At the evGW0@r2SCAN level, cubic AlF<sub>3</sub> shows a calculated band gap of 13.09 eV. Experimentally, AlF3 (R-3c) has a band gap of 11.0 eV (approximate value).
At the rev-vdW-DF2 level, RuRh<sub>2</sub>Pt (#119) (uniaxially strained by +1.5% along [001]) shows a calculated band gap of 0.00 eV.
At the HSE06 level, Lu<sub>3</sub>N<sub>2</sub> (#166) shows a calculated band gap of 0.00 eV.
At the DD-RSH-CAM level, BiO<sub>2</sub> (#15) (uniaxially strained by -2.4% along [100]) shows a calculated band gap of 2.90 eV. When unstrained BiO2 (monoclinic, C2/c) is measured, the optical gap is 2.0 eV (powder, UV-Vis diffuse reflectance).
At the HSE06 level, SrAg3Si2 (P6/mmm) shows a calculated band gap of 0.00 eV.
At the HSE06 level, In<sub>3</sub>Ga<sub>2</sub>P<sub>5</sub> (#119) shows a calculated band gap of 1.67 eV.
At the HSE06 level, Ti<sub>2</sub>NSb (#160) shows a calculated band gap of 0.00 eV.
At the HSE06 level, ScIrSi<sub>3</sub> (#107) (at the lattice parameters of YIrSi<sub>3</sub>) shows a calculated band gap of 0.00 eV.
At the HSE06 level, Ge<sub>4</sub>RuP<sub>4</sub> (#1) ((001) in-plane biaxial strain of -1.5%) shows a calculated band gap of 1.97 eV.
At the AM05 level, Al<sub>2</sub>O<sub>3</sub> (#194) shows a calculated band gap of 4.17 eV. As measured, Al2O3 (phase not stated) has a band gap of 9.0 eV (bulk).
At the HSE06+D3(BJ) level, Hf<sub>3</sub>Se<sub>2</sub> (#139) shows a calculated band gap of 0.00 eV.
According to TASK, Ga<sub>3</sub>Al<sub>2</sub>N<sub>4</sub>P (#8) ((010) in-plane biaxial strain of -2%) has a calculated band gap of 1.84 eV.